- ZrC12 (Fm-3m), in the unit cell of ZrB12: r2SCAN mean distance to the nearest neighbour 1.554 Å, mean distance from the C site to its 5 nearest neighbours 1.799 Å
- Hf2S (P63/mmc), +2.25% shear strain between [0001] and [11-20]: r2SCAN mean distance to the nearest neighbour 2.605 Å, shortest distance from Hf to its first shell of neighbours 2.605 Å, longest distance from Hf to its first shell of neighbours 2.650 Å
- SrTiAs2O8 (C2/c), in the unit cell of SrTiP2O8: r2SCAN mean distance to the nearest neighbour 1.764 Å, mean distance from the As site to its 4 nearest neighbours 1.683 Å
- CdAg3 (P6_3/mmc), in the unit cell of PdAg3: r2SCAN mean distance to the nearest neighbour 2.851 Å, mean distance from the Cd site to its 12 nearest neighbours 2.870 Å
- In2Ga3As2Bi3 (Imm2), in the unit cell of In2Ga3As2Sb3: r2SCAN mean distance to the nearest neighbour 2.613 Å, mean distance from the Bi site to its 4 nearest neighbours 2.719 Å
- GaAl6BN8 (P3m1), in the unit cell of InAl6BN8: HSE06 mean distance to the nearest neighbour 1.852 Å, mean distance from the Ga site to its 4 nearest neighbours 1.942 Å
- ordered Si2.5Sn1.5C (Cm), under uniaxial strain of +2% in the [010] direction, other dimensions fixed: r2SCAN mean distance to the nearest neighbour 2.154 Å
- orthorhombic sodium borofluoride, under uniaxial strain of +2.4% in the [001] direction, other dimensions fixed: PBEsol mean distance to the nearest neighbour 1.572 Å, shortest distance from Na to its first shell of neighbours 2.377 Å, longest distance from Na to its first shell of neighbours 2.553 Å
- NaYSSe (R3m), +4.5% shear, axes [0001] and [1-100]: HSE06 mean distance to the nearest neighbour 2.789 Å, shortest distance from S to its first shell of neighbours 2.736 Å, longest distance from S to its first shell of neighbours 3.024 Å
- MgIn2Se2Te2 (C2), (001) in-plane biaxial strain of -3.6%, no out-of-plane cell relaxation: HSE06 mean distance to the nearest neighbour 2.620 Å, shortest distance from Se to its first shell of neighbours 2.554 Å, longest distance from Se to its first shell of neighbours 2.599 Å
- BiGaSeO6 (P312), in the unit cell of BiGaTeO6: HSE06 mean distance to the nearest neighbour 1.912 Å, mean distance from the Se site to its 6 nearest neighbours 1.822 Å
- BaSn2Te3 (P-3m1), under uniaxial strain of +2.4% in the [0001] direction, other dimensions fixed: HSE06 mean distance to the nearest neighbour 3.290 Å, shortest distance from Te to its first shell of neighbours 3.245 Å, longest distance from Te to its first shell of neighbours 3.489 Å
- ordered In0.5Ga0.5N (R3m), +2.4% shear, axes [11-20] and [1-100]: r2SCAN mean distance to the nearest neighbour 1.993 Å, shortest distance from Ga to its first shell of neighbours 1.923 Å, longest distance from Ga to its first shell of neighbours 2.044 Å
- NaCa2Ga4 (Immm), (100) in-plane biaxial strain of -2.25%, no out-of-plane cell relaxation: r2SCAN mean distance to the nearest neighbour 2.744 Å, shortest distance from Ca to its first shell of neighbours 3.059 Å, longest distance from Ca to its first shell of neighbours 3.940 Å
- Sc3Ir2Hg3 (P-62m), in the unit cell of Sc3Ir2Ag3: r2SCAN mean distance to the nearest neighbour 2.772 Å, mean distance from the Hg site to its 12 nearest neighbours 3.031 Å
- hafnium(IV) telluride (HfTe2) (P6_3mc), (0001) in-plane biaxial strain of +1.6%, no out-of-plane cell relaxation: r2SCAN+D3(BJ) mean distance to the nearest neighbour 2.892 Å, shortest distance from Hf to its first shell of neighbours 2.890 Å, longest distance from Hf to its first shell of neighbours 2.895 Å
- Ni3Te4 (C2/m), in the unit cell of Sn3Te4: PBEsol mean distance to the nearest neighbour 2.474 Å, mean distance from the Ni site to its 6 nearest neighbours 2.950 Å
- CaMnRuSi2 (I-4m2), spins up-up-down: PBEsol mean distance to the nearest neighbour 2.512 Å
- AlB2-type niobium diboride (P6/mmm), +2.25% shear, axes [1-100] and [11-20]: r2SCAN mean distance to the nearest neighbour 1.992 Å, shortest distance from B to its first shell of neighbours 1.773 Å, longest distance from B to its first shell of neighbours 1.810 Å
- BaSc2SnO6 (P4/mmm), in the unit cell of BaAl2SnO6: r2SCAN mean distance to the nearest neighbour 2.014 Å, mean distance from the Sc site to its 6 nearest neighbours 1.899 Å
- CoNi3Si4 (R3), (11-20) in-plane biaxial strain of +3%, no out-of-plane cell relaxation: r2SCAN mean distance to the nearest neighbour 2.362 Å, shortest distance from Co to its first shell of neighbours 2.344 Å, longest distance from Co to its first shell of neighbours 2.470 Å
- RbCdCO3H (P-6m2), on the lattice of KCdCO3H: r2SCAN mean distance to the nearest neighbour 1.658 Å, mean distance from the Rb site to its 6 nearest neighbours 2.620 Å
- TiTa2Ge2 (P4/mbm), +4.5% shear, axes [001] and [100]: r2SCAN mean distance to the nearest neighbour 2.572 Å, shortest distance from Ti to its first shell of neighbours 2.630 Å, longest distance from Ti to its first shell of neighbours 2.634 Å
- K2AgCl (Cmcm), +2.25% shear, axes [001] and [100]: r2SCAN mean distance to the nearest neighbour 3.026 Å, shortest distance from Cl to its first shell of neighbours 3.100 Å, longest distance from Cl to its first shell of neighbours 3.276 Å